First-principles data

| crystal | symmetry | system | theory | result |
|---|---|---|---|---|
| CaF2-type cobalt disilicide | - | point defect Co_i⁰, periodic cell with 24 atoms | WC | density of states N(E) averaged over approximately EF ± 0.4 eV 0.353 states/eV per atom |
| HgZn2Se3 | Imm2 | - | PBE+D3(BJ) | theoretical electronic band gap 0.38 eV |
| GeSnO2 | #8 | - | PBE | theoretical electronic band gap 0.92 eV |
| WMoSe4 | Cm | sheet, 2 layers | HSE06@PBE | E_vac − E_CBM 3.48 eV |